DFT results

Formula; Symmetry; System; Theory; Remark; Harmonic mean of the directional hole effective masses [m_e]
rhombohedral LaGaO₃; -; -; r2SCAN+D4; doubtful; 1.288
BaSrHf2O6; P4/mmm; +1% uniaxial strain along [110]; GLLB-SC; doubtful; 1.516
SrZrO3; P4mm; -; r2SCAN; doubtful; 1.633
GeHf₂O₆; C2; +3.6% biaxial strain in the (100) plane; PBE; doubtful; 2.671